## boron fluoride oxide (BOF) [Cm, monoclinic]
r2SCAN+rVV10 shifted to the HSE06 gap results
refractive index at long wavelengths: 1.46
electronic permittivity: 2.13
refractive index at 589 nm: 1.47
birefringence at long wavelengths: 0.155
birefringence at 589 nm: 0.161
Abbe number: 89

## BaPd3Sn [Imma, orthorhombic], 119Sn Mössbauer spectrum
r2SCAN meta-GGA results
isomer shift against CaSnO3 or SnO2 (Sn): 1.71 mm/s
quadrupole splitting (Sn): 1.52 mm/s
field gradient Vzz (Sn): -18.3 ×10²¹ V/m²
field gradient's asymmetry (Sn): 0.20

## NaFeF6 [P42nm, tetragonal]
r2SCAN+U shifted to the HSE06 gap results
refractive index at 589 nm (across c): 1.73
refractive index at 589 nm (along c): 1.74

## Sr2Au4Zn3Ga [P-4m2, tetragonal]
r2SCAN meta-GGA results
width of hyperbolic range: 0.00 eV
mean interband ε2 from 800 to 2500 nm: 48